Simulation summary

crystal & case & functional & remark & result \\
\hline
wet-etch step in which aqueous F⁻ breaks the Si-O bond of the SiO2 cluster model SiF3-OSi(OH)3 & 3 extra explicit H2O, [etchant] = 1 M, associative pathway & ωB97M-V/C-PCM//B3LYP-D4 & this method missed its lab check & Δ‡G at 25 °C (greatest increase from the reactants or any preceding local minimum) 49.3 kJ mol⁻¹; log10(k_Eyring/s⁻¹) per bond at 25 °C with 1 mol/L etchant 4.2 \\
a-In–Ga–Zn–O with cation ratio In:Ga:Zn = 1:3:2 & O atom (bonded to 1 In, 1 Ga and 1 Zn at 1.81 to 2.11 Å), defect-free, melt-quenched sample 2 & r2SCAN & such values missed their lab check; a learned potential made the glass & ¹⁷O NMR quadrupolar coupling parameter C_Q 2.84 MHz; quadrupolar asymmetry parameter ηQ 0.66 \\